Calculated properties

r²SCAN run on PbNiNa2O4 [P2/m, #10], substitutional F impurity at the O site (F_O) (next to 3 Na, 2 Ni and 1 Pb), doped with 12.5% fluorine (remark: doubtful: the moment doesn't fit the electron count, so bands are partly filled on this k-mesh) finished: total spin moment per cell = 4.76 μ_B, highest spin moment of any atom = 1.670 μ_B